First-principles data

The nitrogen-boron pair (N<sub>C</sub>–B<sub>C</sub>) in β-silicon carbide (3C polytype, charge +1, spin 1/2, about Cs symmetry, nucleus: Si with 2 C at 1.87 Å, 1 B at 1.91 Å and 1 N at 1.92 Å, 1.91 Å from the atom with the most spin) was studied in r2SCAN on HSE06 geometries, where its local spin population from Voronoi analysis equals 0.000 electrons.
Within r2SCAN ΔSCF on HSE06 geometries, a Si atom (bonded to 4 O at 1.60 to 1.64 Å; 7.7 Å from the defect's centre; 4.8 Å into the amorphous SiO2 from the other interface) at interstitial H (charge +1; 1.3 Å into the amorphous SiO2 from the interface) in a stack of monoclinic HfO<sub>2</sub>(001) film on an amorphous SiO<sub>2</sub> substrate (remark: atoms' shifts narrowly missed their lab check; one small model of the interface; the frozen core made Si's shifts 12% too large in test molecules) is found to have an E<sub>B</sub>(Si 2p, with defect) − E<sub>B</sub>(Si 2p, same atom without defect) of 0.17 eV.
Within r2SCAN on HSE06 geometries, a silver atom occupying a hafnium lattice site (Ag<sub>Hf</sub>) in monoclinic hafnia (P2<sub>1</sub>/c, no. 14) (charge +2, spin 1/2, about C1 symmetry, nucleus: Ag with 6 O at 1.95 to 2.10 Å, part of the defect, 2.84 Å from the atom with the most spin) (remark: transition-metal guests' couplings missed their lab check) is found to have an a<sub>iso</sub>(¹⁰⁷Ag) of 3.00 MHz and a b(¹⁰⁷Ag) (A∥ = a + 2b) of 0.23 MHz.
Within r2SCAN, an O atom (bonded to 2 Ga and 2 Zn; to 2 Ga and 1 Zn without the defect; 3.12 Å from the defect) at an O vacancy (charge +2; the missing O was bonded to 1 Ga and 2 Zn; nearest metals Zn at 2.5 Å, Zn at 2.5 Å, Ga at 2.8 Å, Ga at 3.1 Å and Ga at 3.4 Å) in amorphous Ga-Zn oxide (Ga:Zn = 1:1) (remark: not checked against measurements; a learned potential made the glass; includes a lasting rearrangement of the glass; without the cell's charged background, about 0.2 eV higher per unit of positive charge; with the core hole its sign may differ) is found to have an O 1s binding energy shift in the initial-state approximation, relative to the O mean in the pristine film of 0.32 eV and an O 1s binding energy shift without final-state effects, relative to the same atom in the absence of the defect of 0.33 eV.
Cl bound to the Nb vacancy in hexagonal NbB<sub>2</sub> (niobium diboride) (P6/mmm, no. 191) (Cl with 10 B and 2 Nb neighbors) was studied in r2SCAN (remark: the real crystal is probably full of vacancies, unlike this ideal one; rough, from a coarse k-mesh), where its relaxation volume ΔV<sub>rel</sub> equals 5.8 Å³.
Within r2SCAN with HSE06 band edges, a cadmium atom occupying a scandium lattice site (Cd<sub>Sc</sub>) in monoclinic Al<sub>7</sub>N<sub>8</sub>Sc (Cm, no. 8) (ordered phase of the alloy, optimal growth conditions for incorporation, chemical potentials of 0 eV (Cd) and -3.33 eV (Sc) relative to their elemental references) (remark: the host itself is unstable; the chemical potentials are unsure; an unsure finite-size correction; not checked against measurements) is found to have a formation energy E<sub>f</sub> of the defect with charge +3 for a Fermi level at the top of the valence band of 3.43 eV.
An O atom (bonded to 3 In and 1 Zn; to 2 In and 1 Ga without the defect; 2.79 Å from the defect) at interstitial H (charge -1; as a hydroxyl; nearest metals In at 2.6 Å, Ga at 2.6 Å, In at 2.7 Å, Ga at 2.8 Å and In at 2.8 Å) in amorphous indium gallium zinc oxide with an atomic ratio of In:Ga:Zn = 2:3:1 was studied in LAK on r2SCAN geometries (remark: such values missed their lab check; a learned potential made the glass; metals trap two of the electrons, and in HSE06 such forms are almost never as stable as charge +1; includes a lasting rearrangement of the glass), where its nuclear quadrupole coupling constant C_Q of ¹⁷O equals -3.36 MHz.
Within r2SCAN, an O atom (bonded to 2 Ga and 1 Zn; 3.59 Å from the defect) at interstitial H (charge -1; as a hydroxyl; nearest metals Ga at 2.4 Å, Ga at 2.6 Å, Ga at 2.8 Å, Ga at 2.9 Å and Ga at 3.1 Å) in amorphous Ga-Zn oxide (Ga:Zn = 2:1) (remark: not checked against measurements; a learned potential made the glass; metals trap two of the electrons; without the cell's charged background, about 0.2 eV higher per unit of positive charge; with the core hole its sign may differ) is found to have an O 1s binding energy shift in the initial-state approximation, relative to the O mean in the pristine film of 0.76 eV and an O 1s binding energy shift without final-state effects, relative to the same atom in the absence of the defect of -0.03 eV.